First-principles data

## MnGeO₄ in Cmmm, 300 K
r²SCAN+U results
grain-interior phonon thermal conductivity parallel to a at 100 nm grain size: 22 W/(m K)
b-axis lattice thermal conductivity of a single 100 nm grain: 18 W/(m K)
phonon thermal conductivity in the c direction inside one 100 nm grain: 36 W/(m K)